CaHfO<sub>3</sub> in its perovskite form, (001) film at +2% biaxial strain, space group P21/m
functional: r2SCAN+rVV10
remark: not checked against measurements
effective number of nearest neighbors around Hf: 6
maximum hafnium offset with respect to its site in the ideal structure: 0.00 Å
maximum oxygen offset with respect to its site in the ideal structure: 0.62 Å

P21/c phase of Hf<sub>0.5</sub>Zr<sub>0.5</sub>O<sub>2</sub>, clamped to the polar phase's (001) plane at -1% biaxial strain, in its own lowest orientation, one quasi-random Hf16Zr16O64 cell
functional: r2SCAN+rVV10
effective coordination number around Hf: 6.7
mean interatomic distance from Hf to its bonded neighbors: 2.119 Å
effective coordination number around Zr: 6.7
mean interatomic distance from Zr to its bonded neighbors: 2.130 Å
effective coordination number around O: 3.4
mean interatomic distance from O to its bonded neighbors: 2.124 Å